DFT results

BiTlOSe (space group P4/mmm, No. 123) by r2SCAN meta-GGA → calculated energy gap 0.0 eV